compound & space group & case & method & remark & result \\
\hline
Pt interstitial impurity inside a free-standing octahedral (1T) PtS$_{2}$ monolayer & - & - & rev-vdW-DF2 & the same atoms are lower as another defect; such values missed their lab check & transition level above valence band (+1/0) 0.25 eV; transition level below conduction band (+1/0) 1.51 eV; transition level relative to the vacuum level (+1/0) -6.31 eV; transition level above valence band (0/-1) 1.75 eV; transition level below conduction band (0/-1) 0.02 eV; transition level relative to the vacuum level (0/-1) -4.82 eV \\
cubic SrTiO3 & Pm-3m & interstitial W & DD-RSH-CAM & a lower state may be missing; spin-orbit coupling matters here, and is left out; less sure for a partly filled d or f shell; an unsure finite-size correction; this method missed its lab check & transition level above valence band (+6/+5) 2.38 eV; transition level below conduction band (+6/+5) 1.89 eV \\
In substituting for B in free-standing single-layer h-BN & - & - & rev-vdW-DF2 & the electrons may not be bound; such values missed their lab check & transition level above valence band (-1/-2) 5.15 eV; transition level relative to the vacuum level (-1/-2) -0.82 eV \\
substitutional N on the O site in amorphous In-Zn-O (In:Zn = 2:1) & - & O site, originally CN = 4 with r(Zn–O) = 1.94, 2.03 Å and r(In–O) = 2.19, 2.20 Å & DFT-r2SCAN & a learned potential made the glass; not checked against measurements, and a related check on crystals missed; one site in one model; in a larger cell the conduction band may take its electrons & transition level above valence band (+1/-1) 0.54 eV \\
extra Al atom in organosilicate glass (SiCOH) with one methyl group to three Si & - & ground-state site in each structural model, averaged over models & DD-PBE0 on r2SCAN geometries & not checked against measurements; the glass is a bond-switching model & transition level above valence band (+2/+1) 3.01 eV; transition level above valence band (+1/0) 7.10 eV \\
cubic carbon & Fd$\bar{3}$m, cubic & substitutional sodium dopant, lowest formation energy configuration for each q & DFT-r2SCAN & the spin is unsure & transition level above valence band (+1/0) 1.02 eV; pressure coefficient of the transition level's height above the valence band (+1/0) -1 meV/GPa; pressure coefficient of the transition level's depth below the conduction band (+1/0) 6 meV/GPa \\
α-Si3N4 & P31c & Ir on Si's site, on the 6c site with 4 N neighbours at a mean 1.74 Å & r2SCAN with HSE06 band edges & spin-orbit coupling matters here, and is left out; less sure for a partly filled d or f shell; the host's gap may be too narrow & transition level above valence band (+1/0) 2.30 eV; transition level below conduction band (+1/0) 3.83 eV; transition level above valence band (0/-1) 3.39 eV; transition level below conduction band (0/-1) 2.74 eV \\
zincblende Si$_{0.5}$Ge$_{0.5}$ & - & complex of a hydrogen interstitial and the silicon vacancy, chemically ordered alloy, most stable configuration at every charge state & DFT-HSE06 & not checked against measurements & transition level above valence band (+1/0) 0.14 eV; pressure coefficient of the transition level's height above the valence band (+1/0) -27 meV/GPa; pressure coefficient of the transition level's depth below the conduction band (+1/0) 10 meV/GPa \\
ZnTe & F-43m & H on Te's site & DD-RSH-CAM & spin-orbit coupling matters here, and is left out; a charge may not be stable; this method missed its lab check & transition level above valence band (-2/-3) 2.70 eV; transition level below conduction band (-2/-3) 0.11 eV \\
α-alumina & - & aluminum-site chromium, net spin moment: 1 μB for charge +2, 2 μB for charge +1 & DD-r2SCAN & - & transition level above valence band (+2/+1) 0.58 eV; transition level below conduction band (+2/+1) 9.57 eV \\
4H-SiC & P63mc & Co on Si's site, in its lowest form at each charge & DD-r2SCAN & the spin is unsure; not checked against measurements & transition level above valence band (0/-1) 1.41 eV; pressure coefficient of the transition level's height above the valence band (0/-1) 14 meV/GPa; pressure coefficient of the transition level's depth below the conduction band (0/-1) -11 meV/GPa \\
ZrO2 & Pca21 & Pd on Zr's site & DFT-HSE06 & less sure for a partly filled d or f shell; a charge may not be stable; the host's gap may be too narrow & transition level above valence band (+1/0) 0.88 eV; transition level below conduction band (+1/0) 4.65 eV \\
cubic Y2O3 & Ia-3 & interstitial Si & G₀W₀@r2SCAN + r2SCAN relaxation energies & a lower state may be missing; the host's gap may be too narrow; not converged with the cell's size; not checked against measurements & transition level above valence band (+2/0) 4.55 eV \\
free-standing 2H-WSe$_{2}$ monolayer with an adsorbed Mg atom & - & - & DFT-HSE06 & such values missed their lab check & transition level above valence band (+1/0) 0.71 eV; transition level below conduction band (+1/0) 1.37 eV; transition level relative to the vacuum level (+1/0) -4.77 eV \\
anatase (titanium dioxide) & - & titanium-site aluminum & DD-RSH-CAM & the carriers may be the host's own; a charge may not be stable; this method missed its lab check & transition level above valence band (+3/+2) 1.29 eV; transition level below conduction band (+3/+2) 3.37 eV \\
monoclinic HfO2 & P21/c & S on O's site, on the O site with 3 Hf neighbours at a mean 2.08 Å, net spin 0 μB at charge +6 and 1 μB at charge +5, in a metastable form at charge +6 & DFT-r2SCAN & it has rearranged away from the named sites; the same atoms are lower as another defect; one charge is never the lowest (negative U); an unsure charge correction; this method missed its lab check & transition level above valence band (+6/+5) 0.05 eV; transition level below conduction band (+6/+5) 4.53 eV \\
PbZrO3 & Pbam & Sn on Pb's site, on the 4g site with 4 O neighbours at a mean 2.50 Å & G₀W₀@r2SCAN + r2SCAN relaxation energies & the host's gap is unsure; the carriers probably lie mostly on the host's atoms; not converged with the cell's size; not checked against measurements & transition level above valence band (+2/0) 1.43 eV \\
P-for-S substitution in a suspended 2H Janus WSSe monolayer & - & - & rev-vdW-DF2 & such values missed their lab check & transition level above valence band (+1/0) -0.38 eV; transition level below conduction band (+1/0) 2.12 eV; transition level relative to the vacuum level (+1/0) -6.01 eV; transition level above valence band (0/-1) 0.56 eV; transition level below conduction band (0/-1) 1.18 eV; transition level relative to the vacuum level (0/-1) -5.08 eV \\
3R-molybdenum disulfide & - & molybdenum-site chromium & DD-RSH-CAM & less sure for a partly filled d or f shell; a charge may not be stable; this method missed its lab check & transition level above valence band (-1/-2) 1.18 eV; transition level below conduction band (-1/-2) 0.20 eV \\
O at an interstitial site in a-In$_{2}$O$_{3}$ & - & site where the 0 charge state forms a peroxide anion, one O coordinated to three In at 2.21, 2.45 and 2.57 Å, the other to two In at 2.18 and 2.23 Å & DFT-r2SCAN & a learned potential made the glass; not checked against measurements, and a related check on crystals missed; one site in one model & transition level above valence band (0/-2) 0.68 eV \\
Si_S in free-standing monolayer 1T-HfS$_{2}$ & - & - & r2SCAN+rVV10 with spin–orbit coupling & depends on the cell's size; one charge is never the lowest in HSE06 (negative U); such values missed their lab check & transition level above valence band (+1/0) 1.13 eV; transition level below conduction band (+1/0) 0.43 eV; transition level relative to the vacuum level (+1/0) -5.51 eV \\
an extra Ga atom in organosilicate glass (SiCOH) with CH2 as a quarter of its bridges & - & mean over cells' lowest sites & DFT-r2SCAN & not checked against measurements; the glass is a bond-switching model & transition level above valence band (+1/0) 3.61 eV \\
bixbyite scandium oxide & - & scandium-site molybdenum, lattice site of multiplicity 8 and Wyckoff letter a, bonded to 6 O, bond lengths averaging 2.12 Å & r2SCAN with HSE06 band edges & less sure for a partly filled d or f shell; the host's gap may be too narrow & transition level above valence band (+3/+2) 1.97 eV; transition level below conduction band (+3/+2) 3.72 eV; transition level above valence band (+2/+1) 2.68 eV; transition level below conduction band (+2/+1) 3.01 eV; transition level above valence band (+1/0) 3.23 eV; transition level below conduction band (+1/0) 2.46 eV \\
monoclinic ordered Hf$_{0.5}$Zr$_{0.5}$O$_{2}$ & P2$_{1}$, monoclinic & oxygen-site boron, ordered alloy, substitution at a 2a site surrounded by 2 zirconium, 1 hafnium and 1 oxygen atoms, on average 2.21 Å away & r2SCAN with HSE06 band edges & a charge may not be stable; the host's gap may be too narrow & transition level above valence band (0/-1) 4.01 eV; transition level below conduction band (0/-1) 1.69 eV \\